DFT results

## rutile polymorph of TiO₂, (110) film clamped to the lattice of WO2, space group Imma, the ideal rutile cell's axes a ≤ b
LDA results
remark: the same calculation in PBEsol on the r2SCAN+rVV10 structure missed its lab check
electronic contribution to the permittivity along a: 6.36
ion-clamped dielectric constant along b: 6.36
high-frequency relative permittivity parallel to the c axis: 8.15

## adsorbate-free W(110) against non-crystalline Si₃N₄ with 4.3 NH₂ and 4.3 NH per square nanometre, initial uptake of HfCl4 after the inhibitor isopropanol (100 Pa; a full layer wherever it stays), precursor at 10 Pa
transition-state theory on optB88-vdW//r²SCAN+rVV10 (no better than guessing on published processes) results
remark: r2SCAN+rVV10 missed its lab check on sticking probabilities; first steps on ideal surfaces, not a film's selectivity; one patch of a glass that a learned potential made; the limits are for a further step that takes 1 s or no time; the slab has a lower form; this approach missed its lab check on selectivity; uptake on Si3N4 is rough; uptake on W(110) is rough
lower bound on log10 of the ratio of uptake rates, W(110) to Si₃N₄, at 250 °C: -11.8
lower bound on log10 of the ratio of uptake rates, W(110) to Si₃N₄, at 350 °C: -12.8
upper limit of log10(R_W(110)/R_Si₃N₄) for uptake at 250 °C: -10.7
upper limit of log10(R_W(110)/R_Si₃N₄) for uptake at 350 °C: -9.7

## gaseous In(hmds), name: (bis(trimethylsilyl)amido)indium
ωB97M-V without VV10//ωB97X-D3(BJ) results
dipole moment: 0.86 D

## amorphous SiO2 with 4.1 OH per nm², carrying the product of Ru(chd)(CO)3 → Ru(chd)(CO)2* + CO, reaction Ru(chd)(CO)2* + H2 → Ru(chd)(CO)2(H2) (which leaves the surface), 1.45 nm² cell
optB88-vdW//r²SCAN+rVV10 results
remark: not checked against measurements; one patch of a glass that a learned potential made; the precursor's own reaction is doubtful; the slab has a lower form
final-state energy with products adsorbed, relative to reactants at infinite separation: -0.28 eV
reaction energy from the separated reactants to the separated products: 0.58 eV
gaseous product desorption energy: 0.87 eV

## bulk solid SnF₄ (I4/mmm), etch reaction SnF4(s) + HNMe2(g) → SnF3(NMe2)(g) + HF(g)
HSE06-D3(BJ)//r²SCAN+rVV10 results
remark: only r2SCAN+rVV10 has a lab check's verdict
ΔE_rxn per atom removed (overall reaction): 1.99 eV

## gas-phase dissociation ZrF3(NMe2)⁻ → ZrF3 + NMe2⁻
ωB97M-V//ωB97X-D3(BJ) results
remark: not checked against measurements
dissociation energy at 0 K: 3.61 eV

## silicon (Si), Ge–vacancy defect pair (Ge_Si–Va_Si), charge +1, spin 1/2, about Cs symmetry, nucleus: Si with 4 Si at 2.36 Å, 5.92 Å from the atom with the most spin, mean of 2 alike
DD-PBE0 on HSE06 geometries results
remark: sensitive to the k-mesh
N↑ − N↓ in the atom's Voronoi cell: 0.015 electrons

## unsupported 5-cation-layer ZrO₂ (100) slab cleaved from the tetragonal P42/nmc phase, indexed on a 3.6 × 3.6 × 5.2 Å cell, bare
HSE06 on r²SCAN+rVV10 geometries results
remark: not checked against measurements; the k-mesh can miss a band edge
electron affinity from the bulk CBM, averaged over both surfaces: 1.02 eV

## cubic gold (Au) (Fm3̄m, cubic), hop of a single Si impurity into an adjacent Au vacancy, 2.92 Å jump with fractional vector 0, 0.5, 0.5
PBEsol + a wind-force scattering model results
remark: the same calculation in r2SCAN missed its lab check; another atom leaves its site on the way
wind effective charge–resistivity product K for current along the hop direction (negative if the atom is pushed with the electrons): -207 μΩ cm

## amorphous InGaZnO with metal composition In:Ga:Zn = 1:2:1 in atomic ratio
HSE06 results
remark: a learned potential made the glass
In character of the highest occupied state: 1 %
Ga character of the highest occupied state: 2 %
Zn character of the highest occupied state: 10 %
O character of the highest occupied state: 87 %

## LiNbO3 (R3c), LiNbO3-type structure, in compression along [0001], other stresses relaxed
r2SCAN results
lateral strain ε_lat normal to the plane containing the load axis and [21̄1̄0] at 0.8% longitudinal compressive strain: 0.2 %
lateral strain ε_lat normal to the plane containing the load axis and [21̄1̄0] at 2% longitudinal compressive strain: 0.5 %
lateral strain ε_lat normal to the plane containing the load axis and [21̄1̄0] at 4% longitudinal compressive strain: 1.1 %
lateral strain ε_lat normal to the plane containing the load axis and [21̄1̄0] at 6% longitudinal compressive strain: 1.6 %
lateral strain ε_lat normal to the plane containing the load axis and [21̄1̄0] at 8% longitudinal compressive strain: 2.3 %
lateral strain ε_lat normal to the plane containing the load axis and [21̄1̄0] at 10% longitudinal compressive strain: 2.9 %

## gas-phase dissociation InMe(SiH3)⁻ → InMe + SiH3⁻
ωB97M-V//ωB97X-D3(BJ) results
remark: not checked against measurements
dissociation energy at 0 K: 1.31 eV

## 2H-WS2 (P63/mmc), Ge on W's site, with the pure elements as reservoirs
r²SCAN+rVV10 with HSE06 band edges results
remark: not checked against measurements
energy of defect formation with the Fermi level at the gap centre: 4.97 eV
thermodynamically stable charge state at EF = E_VBM + Eg/2: -1 e

## cubic rocksalt (B1) AlN with 41.7% chromium substitution on the cation sublattice, stress-free, one quasi-random Al28Cr20N48 cell
HSE06 on r²SCAN+rVV10 geometries results
remark: the same calculation in r2SCAN+rVV10 missed its lab check; a structure wasn't relaxed in its final electronic state; an electronic state is unsure; a structure has almost no gap, so the k-mesh may be too coarse; sensitive to the k-mesh or electronic state
energy above the wurtzite phase: -284.2 meV per formula unit

## homogeneous gas-phase protolytic reaction between GeCl₄ and N₂H₄ producing GeCl₃NHNH₂ and HCl
CCSD(T)//ωB97X-D3(BJ) results
enthalpy change of the reaction at 298 K: 29.0 kJ/mol

## hexagonal LaMg₂Cu₉ (P6₃/mmc, hexagonal), r2SCAN structure
PBEsol + Boltzmann transport with a constant mean free path results
remark: the same calculation in r2SCAN missed its lab check
ordinary RH at 295 K (H ∥ a, low-field limit, negative if electron-like): 4.27 ×10⁻¹⁰ m³/C
low-field ordinary RH (295 K, H ∥ c): -2.61 ×10⁻¹⁰ m³/C
directionally averaged low-field Hall coefficient R0 at T = 295 K: 1.98 ×10⁻¹⁰ m³/C